Calculated properties

compound, case, theory, remark, result
"Si(100)-(2×1), with one H on each dimer atom", "etch step (*O)(*Si)(*SiH)SiF + HF(g) → (*Si)(*SiH)SiF2···*OH (HF adding across the Si-O back bond; O inserted in one of its back bonds), 1.18 nm² cell", rev-vdW-DF2//r2SCAN+rVV10, not checked against measurements, "adsorption energy before reaction (negative if bound) -0.39 eV; reaction energy (from the separated reactants to the product) 0.34 eV; reaction energy (from the separated reactants to the product, at the best site found) 0.13 eV"
trimethylsilylated α-cristobalite SiO2(101) with 2.4 OSiMe3 and 2.4 OH per nm², "etch step (*O)Si(CH3)3 + HCl(g) → (*O)SiCl(CH3)2 + CH4(g) (HCl replacing CH3), 1.63 nm² cell", RPBE//r2SCAN+rVV10, not checked against measurements, "adsorption energy before reaction (negative if bound) 0.10 eV; reaction energy (from the separated reactants to the separated products) -1.18 eV; reaction energy (from the separated reactants to the adsorbed products, before desorption) -0.85 eV; desorption energy of the gaseous product -0.33 eV"